First-principles data

Calculations on CuAl6Si2 (space group P-62m) with rSCAN (remark: doubtful: it includes the strain energy of another functional's geometry) yield a formation energy from the elements of 0.03 eV per atom.
With DFT (LDA), we obtain for TlMgLiO3 (space group Imm2) (remark: doubtful: it includes the strain energy of another functional's geometry) a formation energy from the elements of -1.91 eV per atom.
With PET-OMat-S (machine-learned potential), we obtain for V5Zr (space group Cmmm) a formation energy from the elements of 0.13 eV per atom.
With WC, we obtain for In2TlK3I6 (space group Cm) a formation energy from the elements of -1.31 eV per atom.
Calculations on HgAu2GeS2Te2 (space group Fmm2) with DFT-PBEsol yield a formation energy from the elements of -0.04 eV per atom.
Calculations on WTiHfC2 (space group R3m) with DFT-PBEsol yield a formation energy from the elements of -0.66 eV per atom.
With PET-OMat-S (machine-learned potential), we obtain for Ca2Sr2P2S (space group I4/mmm) a formation energy from the elements of -1.20 eV per atom.
Calculations on Be2Cd2MgTe5 (space group I-4m2) with r2SCAN+SOC yield a formation energy from the elements of -0.56 eV per atom.
With DFT-PBEsol, we obtain for Rb2AgAuTe2 (space group P-6m2) a formation energy from the elements of -0.62 eV per atom.
Calculations on PdBaO3 (space group C2/m) with r2SCAN+D3(BJ)-ATM yield a formation energy from the elements of -1.68 eV per atom.
Calculations on MnMoAl (space group P4/nmm) with DFT-r2SCAN yield a formation energy from the elements of 0.04 eV per atom.
Calculations on YInO3 (space group R3c) with DFT (LDA) (remark: doubtful: it includes the strain energy of another functional's geometry) yield a formation energy from the elements of -2.88 eV per atom.
With DFT-r2SCAN, we obtain for Ti2CAs (space group R3m) a formation energy from the elements of -0.99 eV per atom.
Calculations on SnGeSSe3 (space group Pm) with rev-vdW-DF2 yield a formation energy from the elements of -0.24 eV per atom.
With r2SCAN+SOC, we obtain for Ga2AuMgBa (space group Imm2) a formation energy from the elements of -0.57 eV per atom.
With PET-OMat-S (machine-learned potential), we obtain for CuPd2Pt (space group Cmmm) a formation energy from the elements of -0.11 eV per atom.
Calculations on Fe5Ni (space group P2/m) with DFT-HSE06 yield a formation energy from the elements of -0.04 eV per atom.
With rVV10, we obtain for ZnSrAsI (space group R-3m) a formation energy from the elements of -1.15 eV per atom.
With TM, we obtain for Pb5S4Te (space group P3m1) (remark: doubtful: it includes the strain energy of another functional's geometry) a formation energy from the elements of -0.35 eV per atom.
With rev-vdW-DF2, we obtain for TlCs3F4 (space group R3m) (remark: doubtful: it includes the strain energy of another functional's geometry) a formation energy from the elements of -2.57 eV per atom.
Calculations on MgCu2SiSe2Te2 (space group Fmm2) with MACE-MPA-0 (machine-learned potential) yield a formation energy from the elements of -0.41 eV per atom.
With DFT-HSE06, we obtain for SnGe3C6 (space group I-4m2) a formation energy from the elements of 0.92 eV per atom.
With optPBE-vdW, we obtain for Nb2NiAl8 (space group P4/mmm) a formation energy from the elements of -0.33 eV per atom.
Calculations on Zn2AgCa (space group R3m) with PET-MAD-S 1.6 (machine-learned potential) yield a formation energy from the elements of -0.23 eV per atom.
Calculations on AuRhIr2Ba2B4 (space group C222) with rev-vdW-DF2 yield a formation energy from the elements of -0.30 eV per atom.
With DFT-PBEsol, we obtain for SnIn2TeO8 (space group Cmmm) a formation energy from the elements of -1.46 eV per atom.
With DFT-r2SCAN, we obtain for Al4Sc3YSi4 (space group Cm) a formation energy from the elements of -0.63 eV per atom.
Calculations on Au2BaSb2 (space group P21/m) with DFT-HSE06 yield a formation energy from the elements of -0.67 eV per atom.
With DFT-PBEsol, we obtain for ZnCd2MgSe4 (space group R3m) a formation energy from the elements of -0.74 eV per atom.
With DFT-r2SCAN, we obtain for BiCaBaSbO6 (space group R3) a formation energy from the elements of -2.20 eV per atom.
Calculations on Ta2W2Ru (space group C2/m) with PET-MAD-S 1.6 (machine-learned potential) yield a formation energy from the elements of -0.10 eV per atom.
With DFT-HSE06, we obtain for Nb2GaC (space group R3m) a formation energy from the elements of -0.68 eV per atom.